Calculated properties

Crystal; System; Method; Remark; ΔE_B(O 1s, initial state) with respect to the pristine-film O average [eV]; O 1s binding energy shift without final-state effects, relative to the same atom in the absence of the defect [eV]
amorphous indium-zinc oxide (5:1 In:Zn); "O atom (bonded to 4 In; 3.61 Å from the defect) at interstitial H (charge +1; as a hydroxyl; nearest metals In at 2.6 Å, In at 2.7 Å, In at 2.8 Å, In at 2.9 Å and In at 3.1 Å)"; DFT-r2SCAN; "not checked against measurements; a learned potential made the glass; without the cell's charged background, about 0.2 eV higher per unit of positive charge; with the core hole its sign may differ"; 0.20; 0.07
amorphous In-Ga-Zn-O (In:Ga:Zn = 1:1:2); "O atom (bonded to 1 In, 1 Ga and 1 Zn; 3.13 Å from the defect) at an O vacancy (charge 0; the missing O was bonded to 1 Ga and 3 Zn; nearest metals Ga at 1.4 Å, Zn at 1.7 Å, Zn at 1.7 Å, Zn at 2.3 Å and Zn at 3.3 Å)"; DFT-r2SCAN; "not checked against measurements; a learned potential made the glass; with the core hole its sign may differ"; -0.15; -0.06
amorphous indium-gallium oxide (1:2 In:Ga); "O atom (bonded to 3 Ga; 3.45 Å from the defect) at an O vacancy (charge 0; the missing O was bonded to 3 Ga; nearest metals Ga at 1.5 Å, In at 2.2 Å, Ga at 2.8 Å, Ga at 2.9 Å and Ga at 3.4 Å)"; DFT-r2SCAN; "not checked against measurements; a learned potential made the glass; with the core hole its sign may differ"; 0.65; 0.26
amorphous indium-zinc oxide (1:3 In:Zn); "O atom (bonded to 4 Zn; 3.00 Å from the defect) at interstitial H (charge -1; as H on metal; nearest metals Zn at 1.6 Å, Zn at 2.4 Å, Zn at 2.4 Å, Zn at 2.7 Å and Zn at 3.2 Å)"; DFT-r2SCAN; "not checked against measurements; a learned potential made the glass; usually not the lowest form at this charge; includes a lasting rearrangement of the glass; without the cell's charged background, about 0.2 eV higher per unit of positive charge; with the core hole its sign may differ"; 0.00; -0.11
amorphous gallium-zinc oxide (1:2 Ga:Zn); "O atom (bonded to 4 Zn; 3.49 Å from the defect) at interstitial H (charge +1; as a hydroxyl; nearest metals Ga at 2.2 Å, Ga at 2.4 Å, Zn at 2.5 Å, Zn at 2.7 Å and Zn at 2.9 Å)"; DFT-r2SCAN; "not checked against measurements; a learned potential made the glass; without the cell's charged background, about 0.2 eV higher per unit of positive charge; with the core hole its sign may differ"; 0.16; 0.08
amorphous gallium-zinc oxide (2:1 Ga:Zn); "O atom (bonded to 3 Ga; 3.11 Å from the defect) at an O vacancy holding two H (charge +2; as one H on metal and a hydroxyl; the missing O was bonded to 2 Ga and 2 Zn; nearest metals Ga at 1.7 Å, Ga at 2.3 Å, Zn at 2.4 Å, Zn at 2.5 Å and Ga at 3.5 Å)"; DFT-r2SCAN; "not checked against measurements; a learned potential made the glass; without the cell's charged background, about 0.2 eV higher per unit of positive charge; with the core hole its sign may differ"; -0.31; 0.21
amorphous In-Ga-Zn oxide (In:Ga:Zn = 5:1:3); "O atom (bonded to 2 In and 2 Zn; to 1 In and 2 Zn without the defect; 2.61 Å from the defect) at an O vacancy with one H 3.7 Å away (charge +1; as H on metal; the missing O was bonded to 3 In and 1 Zn; the metals nearest to the vacant site are Zn at 1.6 Å, In at 2.1 Å, In at 2.6 Å, Zn at 3.0 Å and In at 3.0 Å)"; DFT-r2SCAN; "not checked against measurements; a learned potential made the glass; without the cell's charged background, about 0.2 eV higher per unit of positive charge; with the core hole its sign may differ"; -0.18; 0.17
amorphous In-Ga-Zn-O (In:Ga:Zn = 3:1:1); "O atom (bonded to 2 In and 1 Ga; 2.55 Å from the defect) at an O vacancy holding two H (charge 0; as two H on metals; the missing O was bonded to 3 In and 1 Zn; nearest metals In at 2.1 Å, In at 2.1 Å, Zn at 2.3 Å, In at 2.5 Å and Zn at 2.9 Å)"; DFT-r2SCAN; "not checked against measurements; a learned potential made the glass; with the core hole its sign may differ"; -0.18; -0.16
amorphous In-Ga oxide (In:Ga = 2:1); "O atom (bonded to 2 In and 2 Ga; to 1 In and 2 Ga without the defect; 2.46 Å from the defect) at interstitial H (charge -1; as a hydroxyl; nearest metals Ga at 2.3 Å, Ga at 2.4 Å, In at 2.6 Å, In at 2.8 Å and Ga at 3.0 Å)"; DFT-r2SCAN; "not checked against measurements; a learned potential made the glass; it may ionize in a larger cell; metals trap two of the electrons, and in HSE06 such forms are almost never as stable as charge +1; includes a lasting rearrangement of the glass; without the cell's charged background, about 0.2 eV higher per unit of positive charge; with the core hole its sign may differ"; 0.15; 0.01
amorphous In-Ga-Zn-O (In:Ga:Zn = 4:1:1); "O atom (bonded to 2 In and 2 Ga; to 1 In and 2 Ga without the defect; 3.52 Å from the defect) at an O vacancy (charge 0; the missing O was bonded to 4 In; nearest metals In at 2.0 Å, In at 2.1 Å, In at 2.5 Å, In at 2.7 Å and Ga at 3.4 Å)"; DFT-r2SCAN; "not checked against measurements; a learned potential made the glass; with the core hole its sign may differ"; 0.46; -0.09
am-In2O3; "O atom (bonded to 4 In; 2.87 Å from the defect) at an O vacancy holding two H (charge 0; as two H on metals; the missing O was bonded to 3 In; nearest metals In at 2.2 Å, In at 2.3 Å, In at 2.4 Å, In at 3.2 Å and In at 3.2 Å)"; DFT-r2SCAN; "not checked against measurements; a learned potential made the glass; with the core hole its sign may differ"; 0.13; -0.08
amorphous In-Ga-Zn-O (In:Ga:Zn = 2:3:1); "O atom (bonded to 1 In, 2 Ga and 1 Zn; 3.74 Å from the defect) at an O vacancy with one H 5.5 Å away (charge +1; as H on metal; the missing O was bonded to 1 In and 2 Ga; the metals nearest to the vacant site are Ga at 1.8 Å, Ga at 2.1 Å, In at 2.3 Å, Ga at 2.8 Å and Ga at 3.3 Å)"; DFT-r2SCAN; "not checked against measurements; a learned potential made the glass; without the cell's charged background, about 0.2 eV higher per unit of positive charge; with the core hole its sign may differ"; 0.63; 0.01